We ran r²SCAN on the (010) surface of TiRuO4 (space group Cmmm) (6.7 Å film) (remark: doubtful: it includes the strain energy of another functional's geometry) and found that its γ_surf is 0.62 J m⁻².
When O-site S (site 4 of 4) in Ba2LaCu3O7 (space group Pmmm) (1-in-14 replacement) is calculated with MACE-MPA-0 (machine-learned potential), the substitution energy is 2.66 eV.
We ran PET-OMat-S (machine-learned potential) on Sc2Ni2SnTe (space group R3m) and found that its ΔEf is -0.80 eV per atom.
When ordered In0.4Ga0.6P (100) (space group Imm2) (8.0 Å thick layer) is calculated with PET-OMAD-S (machine-learned potential), the γ_surf is 0.76 J m⁻².
We ran GGA-PBEsol on the neutral Li vacancy (site 1 of 2) in ordered LiTa0.5Nb0.5O3 (space group R3) (vs. pure elements, 40 atoms/cell) (remark: doubtful: it includes the strain energy of another functional's geometry) and found that its E_f is 5.18 eV.
When wurtzite AlN (10-10) (8.1 Å thick layer) is calculated with HSE06@PBE, the CBM depth below vacuum is 2.78 eV. In experiments on AlN (wurtzite, P63mc), the electron affinity is 1.9 eV (298 K).
When ordered Hf0.5Zr0.5S2 (space group P2/m) is calculated with PBE+D3(BJ) (remark: doubtful), the conduction-band effective mass is 0.55 m₀.
When a sheet of WSSe (space group C2/m) (1 layer) is calculated with rev-vdW-DF2, the ΔEf is -0.70 eV per atom.
When AcCl3 (space group P63/m) is calculated with r²SCAN+D3(BJ)-ATM, the computed largest spacing between adjacent energy levels near the Fermi level is 5.608 eV and the computed E_LUMO − E_HOMO is 5.608 eV.
When wurtzite GaP (11-20) (3.9 Å thick layer) is calculated with GGA-PBEsol, the CBM depth below vacuum is 3.90 eV. In experiments on GaP (cubic, F-43m), the electron affinity is 4 eV.
When a neutral Se vacancy (site 1 of 3) in W2Se3Te (space group P3m1) (24-atom cell) is calculated with PBE0@PBE, the computed largest spacing between adjacent energy levels near the Fermi level is 1.538 eV and the computed E_LUMO − E_HOMO is 1.538 eV.
When CuO (101) (space group P42/mmc) (5.0 Å thick layer) is calculated with GGA-PBEsol, the γ_surf is 0.64 J m⁻².
When the neutral Ta vacancy in TaNb2N3 (space group P-6m2) (vs. pure elements, 24 atoms/cell) is calculated with GGA-PBE (remark: doubtful: it includes the strain energy of another functional's geometry), the E_f is 3.37 eV.
When KLaTi2O6 (100) (space group I-42m) (8.2 Å thick layer) is calculated with r²SCAN, the ionisation energy is 6.35 eV.
When Al2GaAs3 (space group Cc) is calculated with PET-OMat-S+D3(BJ) (machine-learned potential), the polycrystalline shear wave velocity is 3.066 km/s and the Debye temperature from elastic constants is 357.9 K.
We ran GGA-PBE on Ag2S (100) (space group Cmcm) (9.2 Å thick layer) and found that its CBM depth below vacuum is 3.94 eV. When Ag2S (P21/c) is measured, the electron affinity is 3.66 eV.
We ran PW91 on Sb substituting for W in a sheet of WSeTe (1 in 12) (remark: doubtful: it includes the strain energy of another functional's geometry) and found that its substitution energy is 3.20 eV.
When the (110) surface of MgGeAs2 (space group I-42d) (10.6 Å film) is calculated with r²SCAN, the computed VBM–CBM gap is 1.11 eV.
We ran r²SCAN+rVV10 on the (11-20) surface of Ge2SiC (space group P3m1) (3.5 Å film) (remark: doubtful: it includes the strain energy of another functional's geometry) and found that its γ_surf is 0.77 J m⁻².
When a 2D slab of BiSbTe3 (space group Cm) (1 monolayer) is calculated with PBE+D3(BJ), the cleaving energy is 0.45 J m⁻².
We ran GGA-PBEsol on a neutral Sb antisite on the P site in ordered InP0.25Sb0.75 (space group P-4m2) (cell size N_atoms = 32) and found that its mean outward relaxation of the nearest neighbours around the defect is 0.191 Å and its maximum atomic displacement in the host lattice is 0.193 Å.
We ran PBE+D3(BJ) on a 2D slab of 3R-NbSe2 (layer count 4) (remark: doubtful: the k-mesh, or the interpolation on it, may be too coarse) and found that its mean density of states in a window of roughly ±0.2 eV centred on EF is 0.872 states/eV per atom.
When MgSiN2 (10-10) (space group R-3m) (6.5 Å thick layer) is calculated with MS2, the vacuum work function is 4.74 eV.
When Sn-site Ta in ordered Sn0.5Si0.5O2 (space group P21) (1-in-4 replacement) is calculated with r²SCAN, the net spin magnetic moment per cell is 1 μB and the maximum atom-resolved spin moment is 0.324 μB.
We ran GGA-PBEsol on N-site C in Cu2NF (space group P-4m2) (1-in-8 replacement) and found that its unit-cell parameter a is 2.859 Å, its c-axis length is 5.586 Å, its average distance from the impurity site to the 4 nearest atoms is 1.874 Å and its ΔV_atom/V_atom is -0.336 %.
When Ti3VO8 (space group Cm) is calculated with r²SCAN, the mean atomic volume is 11.9 Å3/atom.
We ran GGA-PBE on KAlMo2O8 (10-10) (space group P-3m1) (4.9 Å thick layer) and found that its ionisation energy is 6.30 eV.
We ran r²SCAN on the neutral Ag vacancy in tetragonal AgGaS2 (cell size N_atoms = 32) (remark: doubtful) and found that its net spin magnetic moment per cell is 0.909 μB.
We ran MACE-MPA-0 (machine-learned potential) on a neutral interstitial Cu atom in ordered Sn0.0625Ge0.0625Si0.875 (space group P-42m) (vs. pure elements, 32 atoms/cell) and found that its E_f is 1.07 eV.
We ran GGA-PBE on GaBNSb (11-20) (space group P3m1) (5.2 Å thick layer) and found that its mean density of states in a window of roughly ±0.2 eV centred on EF is 0.141 states/eV per atom.
We ran PBE+D3(BJ) on a 2D slab of ordered Sb2Se0.5Te2.5 (space group P2/m) (layer count 2) and found that its conduction-band effective mass is 0.09 m₀.
When Sn3S4Se2 (space group Cm) is calculated with PET-OMat-S+D3(BJ) (machine-learned potential), the softest optical mode frequency at q = 0 (negative if unstable) is 56.89 cm⁻¹.